tetragonal AgCu2SbTe4 (space group I-42m, no. 121) / GGA-PBEsol / lowest optical phonon at the zone centre (negative if imaginary): 38.91 cm⁻¹
orthorhombic InGaAlAs3 (space group Pmm2, no. 25) / r²SCAN / lowest optical phonon at the zone centre (negative if imaginary): 48.25 cm⁻¹ / mean lattice thermal conductivity at 300 K: 19.32 W/(m K) / mean lattice thermal conductivity at 300 K with a single isotope of each element: 19.43 W/(m K)
tetragonal Cr2IrAu5 (space group I4/mmm, no. 139) / GGA-PBEsol (remark: without LO-TO splitting) / highest zone-center phonon frequency: 209 cm-1
triclinic ZnCd5S4Te2 (space group P1, no. 1) / GGA-PBEsol / volume: 26.4 Å³/atom
Ta2Mo (space group P4/nmm) / EAM (force field) / elastic constant C44: 94.26 GPa / Poisson's ratio (Hill average): 0.331 / longitudinal speed of sound in a polycrystal: 4.640 km/s / transverse speed of sound in a polycrystal: 2.331 km/s / elastic Debye temperature: 302.2 K
CaMgPb (space group P4/nmm), at 2 GPa / r²SCAN / lowest optical phonon at the zone centre (negative if imaginary): 59.46 cm⁻¹
rhombohedral In2Ga3AsSb4 (space group R3m, no. 160) / GGA-PBEsol / bulk modulus: 50 GPa
monoclinic strontium orthogermanate (space group P21/m, no. 11) / GGA-PBEsol / lowest optical phonon at the zone centre (negative if imaginary): -39.80 cm⁻¹ / mean electronic relative permittivity: 3.333 / long-wavelength refractive index (mean over directions): 1.826
orthorhombic K2NaLiZn2Te4 (space group C222, no. 21) / PET-OMat-S (machine-learned potential) / bulk modulus: 18 GPa
orthorhombic CdHg4Se3Te2 (space group Imm2, no. 44), -0.8% biaxial strain parallel to (001) / r²SCAN (remark: without LO-TO splitting) / highest zone-center phonon frequency: 168 cm-1
tetragonal CuIn2AsSe2 (space group I-4m2, no. 119) / LDA / formation energy: -0.33 eV/atom
trigonal CsLiPbF6 (space group P312, no. 149) / optB88-vdW / mean electron effective mass: 1.17 m_e